Simulation summary

the product complex of the gas-phase ligand exchange Ni(CH2CHCH2)Cp + GeH4 → NiHCp + GeH3CH2CHCH2, singlet; ωB97X-D3(BJ); Ni–C distance (bond broken in the reaction): 1.98 Å; Mayer bond order of the Ni–C bond broken in the reaction: 1.30; Ge–H distance (bond broken in the reaction): 3.39 Å; Mayer bond order of the Ge–H bond broken in the reaction: 0.00; nickel–hydrogen distance for the bond that the reaction forms: 1.44 Å; bond order (Mayer) of the Ni–H bond formed on going from reactants to products: 0.90